{"formula": "Co3O4", "sg": "I41/amd", "case": "In substituting for Co (6-fold site), 1 in 12", "xc": "PBEsol", "remark": "doubtful: a reported test of magnetic order or of stability may not show what is said of it", "net magnetic moment of the simulation cell (spin only) [μ_B]": 11.99}
{"formula": "Co-Ni-Cu compound CoNi2Cu", "sg": "Pmm2, no. 25", "case": "(1 1 0) surface, 8.0 Å thin film", "xc": "WC", "remark": "doubtful: it includes the strain energy of another functional's geometry", "surface formation energy [J/m²]": 2.41}
{"formula": "ZrHfS3Se", "sg": "Pm, no. 6", "xc": "PBE+D3(BJ)", "unit-cell parameter a [Å]": 5.846, "b [Å]": 3.644, "lattice constant c [Å]": 6.307}
{"formula": "Ru-Ir compound RuIr", "sg": "P4/mmm, no. 123", "case": "(1 1 0) surface, 5.7 Å thin film", "xc": "PBE", "remark": "doubtful: it includes the strain energy of another functional's geometry", "surface formation energy [J/m²]": 3.09}
{"formula": "Pb5SnO6 (lead tin oxide)", "sg": "Pm, no. 6", "case": "two-dimensional (2D) nanosheet, thickness 1 layer", "xc": "LDA", "electron effective mass [mₑ]": 0.46}
{"formula": "SnO2", "sg": "P3121", "case": "(0001) surface, 10.4 Å film", "xc": "HSE06@PBE", "calculated band gap [eV]": 3.33, "measured": "bulk SnO2 (phase not stated): band gap 3.6 eV (macroscopic bulk)"}
{"formula": "Sr-Mg-Sc-Cd compound SrMgScCd", "sg": "P4mm, no. 99", "case": "(1 1 0) surface, 7.8 Å thin film", "xc": "SevenNet-l3i5 (machine-learned potential)", "surface formation energy [J/m²]": 0.40}
{"formula": "MgV2O6 (magnesium vanadium oxide)", "sg": "C2/m, no. 12", "case": "neutral interstitial H (H_{i}), 27 atoms per supercell", "xc": "PBEsol", "remark": "doubtful", "maximum spin magnetic moment on a single atom [μ_B]": 0.565}
{"formula": "orthorhombic NaO4Cl", "sg": "Cmcm, no. 63", "case": "neutral vacancy on the Na sublattice (V_{Na}), 36-atom cell, μi = μi(pure element)", "xc": "MACE-MPA-0+D3(BJ) (machine-learned potential)", "defect formation energy [eV]": 4.81}
{"formula": "GeAsSe", "sg": "Pnna", "case": "sheet, 3 layers", "xc": "HSE06+D3(BJ)", "IP [eV]": 6.09}
{"formula": "Co3NiSi8 (cobalt nickel silicide)", "sg": "Pmmm, no. 47", "case": "neutral vacancy on the Si sublattice (V_{Si}) (next to 4 Co), 24-atom cell, μi = μi(pure element)", "xc": "PET-OMat-S (machine-learned potential)", "defect formation energy [eV]": 2.03}
{"formula": "TiTaWN3 (titanium tantalum tungsten nitride)", "sg": "P3m1, no. 156", "case": "O-for-N substitution (O_{N}) (next to 3 Ta and 3 W), 1 out of 12", "xc": "r2SCAN", "unit-cell parameter a [Å]": 2.896, "lattice constant c [Å]": 8.512, "average distance from the dopant site to its 6 nearest neighbors [Å]": 2.240, "ΔV/V (per-atom volumes) [%]": 0.367}